First-principles data

* rock salt lead monoselenide (Fm3̄m), Arᵢ, each chemical potential set to the energy per atom of the pure element: HSE (remark: a lower state may be missing; not checked against measurements) formation energy with Fermi level in mid gap 3.33 eV, most stable charge with Fermi level in mid gap 0.00 e, formation energy with Fermi level at valence band top (charge 0) 3.33 eV
* alpha-tellurium(IV) oxide, Rh_Te, each chemical potential set to the energy per atom of the pure element: r²SCAN with HSE06 band edges (remark: not checked against measurements) formation energy with Fermi level in mid gap 2.21 eV, most stable charge with Fermi level in mid gap -1 e
* MgZnO2 (Pmc21), Nb on Zn's site, an ordered alloy, with the pure elements as reservoirs: HSE (remark: a hybrid suits this metal reservoir poorly; not checked against measurements) formation energy with Fermi level in mid gap -2.29 eV, most stable charge with Fermi level in mid gap 3 e, formation energy with Fermi level at valence band top (charge +3) -8.09 eV, formation energy with Fermi level at valence band top (charge +2) -5.86 eV, formation energy with Fermi level at valence band top (charge +1) -2.54 eV
* orthorhombic lead(II) zirconate, Mn_Zr, under the most favourable growth conditions for the dopant, Δμ_Mn = -4.33 eV and Δμ_Zr = -9.04 eV relative to the elemental phases: r²SCAN with HSE06 band edges (remark: not checked against measurements) formation energy with Fermi level in mid gap 0.68 eV
* triclinic ordered GeSe₀.₇₅S₀.₂₅ (P1̄), Be_Ge, chemically ordered alloy, 2i position bonded to 1 sulfur and 2 selenium atoms at 2.53 Å on average, referenced to the pure elemental phases: HSE (remark: a lower state may be missing; not checked against measurements) formation energy with Fermi level in mid gap -0.74 eV, most stable charge with Fermi level in mid gap 0.00 e, formation energy with Fermi level at valence band top (charge 0) -0.74 eV
* zinc blende cadmium monosulfide, Gd_Cd, each chemical potential set to the energy per atom of the pure element: HSE (remark: the guest's 4f shell is frozen; not checked against measurements) formation energy with Fermi level in mid gap -3.37 eV, most stable charge with Fermi level in mid gap 1 e, formation energy with Fermi level at valence band top (charge +1) -4.42 eV
* ZrSiO4 (I41/amd), interstitial B, with the pure elements as reservoirs: HSE (remark: a lower state may be missing; not checked against measurements) formation energy with Fermi level in mid gap 1.16 eV, most stable charge with Fermi level in mid gap 3 e, formation energy with Fermi level at valence band top (charge +3) -8.52 eV, formation energy with Fermi level at valence band top (charge +1) 0.42 eV, formation energy with Fermi level at valence band top (charge -1) 10.61 eV, formation energy with Fermi level at valence band top (charge -3) 21.75 eV
* cubic strontium titanium trioxide (Pm3̄m), Ce_Ti, each chemical potential set to the energy per atom of the pure element: HSE (remark: a hybrid suits this metal reservoir poorly; not checked against measurements) formation energy with Fermi level in mid gap 1.11 eV, most stable charge with Fermi level in mid gap 0.00 e, formation energy with Fermi level at valence band top (charge +2) -0.12 eV, formation energy with Fermi level at valence band top (charge 0) 1.11 eV
* cubic ordered AlSb₀.₇₅As₀.₂₅ (P4̄3m), Fe_Al, chemically ordered alloy, elemental reservoirs (Δμ_i = 0 for all species): rev-vdW-DF2 with HSE06 band edges (remark: not checked against measurements) formation energy with Fermi level in mid gap 2.04 eV, most stable charge with Fermi level in mid gap 0.00 e
* rhombohedral dibismuth triselenide, Naᵢ, each chemical potential set to the energy per atom of the pure element: rev-vdW-DF2 with HSE06 band edges (remark: a lower state may be missing; not checked against measurements) formation energy with Fermi level in mid gap -1.42 eV, most stable charge with Fermi level in mid gap 1 e
* galena (PbS) (Fm-3m), Ge on Pb's site, with the pure elements as reservoirs: HSE (remark: not checked against measurements) formation energy with Fermi level in mid gap 0.92 eV, most stable charge with Fermi level in mid gap 0.00 e, formation energy with Fermi level at valence band top (charge 0) 0.92 eV
* stibnite (diantimony trisulfide), La_Sb, Wyckoff 4c, CN = 6 (S), d_avg = 2.84 Å, μ_i = μ_i(elemental phase): rev-vdW-DF2 with HSE06 band edges (remark: a lower state may be missing; not checked against measurements) formation energy with Fermi level in mid gap -4.76 eV, most stable charge with Fermi level in mid gap 0.00 e
* tetragonal perovskite lead(II) titanate, Ba_Ti, each chemical potential set to the energy per atom of the pure element: rev-vdW-DF2 with HSE06 band edges (remark: not converged with the cell's size; not checked against measurements) formation energy with Fermi level in mid gap 4.33 eV, most stable charge with Fermi level in mid gap -2 e
* orthorhombic silicon carbodiimide nitride (Aea2), substitutional vanadium on the Si site, each chemical potential set to the energy per atom of the pure element: HSE (remark: a hybrid suits this metal reservoir poorly; not checked against measurements) formation energy with Fermi level in mid gap 1.07 eV, most stable charge with Fermi level in mid gap -1 e, formation energy with Fermi level at valence band top (charge +1) -0.22 eV, formation energy with Fermi level at valence band top (charge 0) 1.18 eV, formation energy with Fermi level at valence band top (charge -1) 3.97 eV, formation energy with Fermi level at valence band top (charge -2) 9.09 eV
* luzonite Ga₀.₇₅Al₀.₂₅As, Si_Ga, chemically ordered alloy, elemental reservoirs (Δμ_i = 0 for all species): r²SCAN with HSE06 band edges (remark: not checked against measurements) formation energy with Fermi level in mid gap 1.05 eV, most stable charge with Fermi level in mid gap 1 e
* cubic ordered In₀.₂₅Al₀.₇₅P (P4̄3m), Cr_In, chemically ordered alloy, elemental reservoirs (Δμ_i = 0 for all species): HSE (remark: a hybrid suits this metal reservoir poorly; not checked against measurements) formation energy with Fermi level in mid gap 1.09 eV, most stable charge with Fermi level in mid gap 0.00 e, formation energy with Fermi level at valence band top (charge +1) 0.64 eV, formation energy with Fermi level at valence band top (charge 0) 1.09 eV, formation energy with Fermi level at valence band top (charge -1) 2.33 eV, formation energy with Fermi level at valence band top (charge -2) 4.62 eV
* tetragonal ordered AlSb₀.₅As₀.₅ (P4̄m2), Bi_Sb, chemically ordered alloy, elemental reservoirs (Δμ_i = 0 for all species): HSE (remark: not checked against measurements) formation energy with Fermi level in mid gap 0.65 eV, most stable charge with Fermi level in mid gap 0.00 e, formation energy with Fermi level at valence band top (charge 0) 0.65 eV
* cubic cadmium(II) telluride, Cuᵢ, each chemical potential set to the energy per atom of the pure element: HSE (remark: a lower state may be missing; not checked against measurements) formation energy with Fermi level in mid gap 0.68 eV, most stable charge with Fermi level in mid gap 1 e, formation energy with Fermi level at valence band top (charge +1) -0.11 eV
* cubic ordered Mg₀.₁₂₅Zn₀.₈₇₅Se (F4̄3m), Cr_Mg, chemically ordered alloy, elemental reservoirs (Δμ_i = 0 for all species): rev-vdW-DF2 with HSE06 band edges (remark: not checked against measurements) formation energy with Fermi level in mid gap 2.73 eV, most stable charge with Fermi level in mid gap 0.00 e
* rhombohedral lead zirconate titanate 50/50 (R3m), Pdᵢ, each chemical potential set to the energy per atom of the pure element: rev-vdW-DF2 with HSE06 band edges (remark: a lower state may be missing; not checked against measurements) formation energy with Fermi level in mid gap 2.49 eV, most stable charge with Fermi level in mid gap 2 e
* rhombohedral dibismuth tritelluride, Ni_Bi, each chemical potential set to the energy per atom of the pure element: rev-vdW-DF2 with HSE06 band edges (remark: not checked against measurements) formation energy with Fermi level in mid gap 1.50 eV, most stable charge with Fermi level in mid gap -1 e
* cubic ordered In₀.₂₅Al₀.₇₅As (P4̄3m), substitutional vanadium on the Al site, chemically ordered alloy, elemental reservoirs (Δμ_i = 0 for all species): r²SCAN with HSE06 band edges (remark: not checked against measurements) formation energy with Fermi level in mid gap 1.11 eV, most stable charge with Fermi level in mid gap 0.00 e
* orthorhombic diantimony triselenide (Pnma), B_Se, Wyckoff position 4c, coordinated by 5 Sb at an average distance of 3.00 Å, most favourable growth conditions, Δμ_B = -0.08 eV and Δμ_Se = -0.48 eV relative to the elemental phases: r²SCAN+rVV10 with HSE06 band edges (remark: not checked against measurements) formation energy with Fermi level in mid gap 1.62 eV
* molybdite (molybdic anhydride), Cuᵢ, each chemical potential set to the energy per atom of the pure element: rev-vdW-DF2 with HSE06 band edges (remark: a lower state may be missing; not checked against measurements) formation energy with Fermi level in mid gap -0.26 eV, most stable charge with Fermi level in mid gap 1 e